r²SCAN+rVV10 predicts that Rb3PaPu2Se6 (C2/m) has a Pu 5f electron count per atom (filled states) of 5.5, an occupied Pu 5f band center relative to the Fermi level of -0.90 eV, a Se 4p electron count per atom (filled states) of 4.7 and an occupied Se 4p band center relative to the Fermi level of -3.57 eV.
r2SCAN meta-GGA predicts that Sc2Au8Al (Immm) has a Sc 3d electron count per atom (filled states) of 1.9, an occupied Sc 3d band center relative to the Fermi level of -2.86 eV, an Au 5d electron count per atom (filled states) of 9.7, an occupied Au 5d band center relative to the Fermi level of -4.92 eV, an Al 3p electron count per atom (filled states) of 2.6 and an occupied Al 3p band center relative to the Fermi level of -4.32 eV.
r2SCAN meta-GGA predicts that Rh5PdZn6 (Cmmm) has a Rh 4d electron count per atom (filled states) of 8.7, an occupied Rh 4d band center relative to the Fermi level of -1.91 eV, a Pd 4d electron count per atom (filled states) of 9.5, an occupied Pd 4d band center relative to the Fermi level of -3.01 eV, a Zn 3d electron count per atom (filled states) of 10 and an occupied Zn 3d band center relative to the Fermi level of -6.76 eV.
r²SCAN+rVV10 predicts that Ba2AuBi3 (Pmm2) has a Bi 6p electron count per atom (filled states) of 3.9 and an occupied Bi 6p band center relative to the Fermi level of -2.41 eV.
r2SCAN meta-GGA gives LaNiRhSbP (P4/nmm) a La 5d electron count per atom (filled states) of 2.3, an occupied La 5d band center relative to the Fermi level of -2.78 eV, a La 4f electron count per atom (filled states) of 0.2, an occupied La 4f band center relative to the Fermi level of -1.90 eV, a Ni 3d electron count per atom (filled states) of 9.0 and an occupied Ni 3d band center relative to the Fermi level of -1.69 eV.
r2SCAN meta-GGA predicts that Mo8Mn (I4/mmm) has a Mo 4d electron count per atom (filled states) of 5.2, an occupied Mo 4d band center relative to the Fermi level of -2.71 eV, a Mn 3d electron count per atom (filled states) of 5.6 and an occupied Mn 3d band center relative to the Fermi level of -2.54 eV.
r2SCAN meta-GGA predicts that Sc2ZrPd4Ge4 (Immm) has a Sc 3d electron count per atom (filled states) of 1.8, an occupied Sc 3d band center relative to the Fermi level of -2.17 eV, a Zr 4d electron count per atom (filled states) of 3.0, an occupied Zr 4d band center relative to the Fermi level of -2.05 eV, a Pd 4d electron count per atom (filled states) of 9.2 and an occupied Pd 4d band center relative to the Fermi level of -3.80 eV.
r²SCAN+rVV10 predicts that Ru2I5Cl (Amm2) has a Ru 4d electron count per atom (filled states) of 7.0, an occupied Ru 4d band center relative to the Fermi level of -2.37 eV, an I 5p electron count per atom (filled states) of 5.1, an occupied I 5p band center relative to the Fermi level of -2.77 eV, a Cl 3p electron count per atom (filled states) of 5.3 and an occupied Cl 3p band center relative to the Fermi level of -4.06 eV.
r2SCAN meta-GGA predicts that Cr3GaCN (P-3m1) has a C 2p electron count per atom (filled states) of 3.2, an occupied C 2p band center relative to the Fermi level of -4.41 eV, a N 2p electron count per atom (filled states) of 4.2 and an occupied N 2p band center relative to the Fermi level of -5.67 eV.
r²SCAN+U+rVV10 gives NiRh2F12 (P-1) a Ni 3d electron count per atom (filled states) of 8.1, a mean energy of the filled nickel 3d states measured from the valence band edge of -2.54 eV, a Rh 4d electron count per atom (filled states) of 6.3, a mean energy of the filled rhodium 4d states measured from the valence band edge of -4.60 eV, a F 2p electron count per atom (filled states) of 5.5 and a mean energy of the filled fluorine 2p states measured from the valence band edge of -3.60 eV.
r2SCAN meta-GGA gives Cr5Ir6Ga (Immm) a Ga 4p electron count per atom (filled states) of 2.5 and an occupied Ga 4p band center relative to the Fermi level of -4.35 eV.
r2SCAN meta-GGA gives Co2Rh5Ir2 (C2/m) a Co 3d electron count per atom (filled states) of 7.6, an occupied Co 3d band center relative to the Fermi level of -2.79 eV, a Rh 4d electron count per atom (filled states) of 8.2, an occupied Rh 4d band center relative to the Fermi level of -3.15 eV, an Ir 5d electron count per atom (filled states) of 7.9 and an occupied Ir 5d band center relative to the Fermi level of -3.71 eV.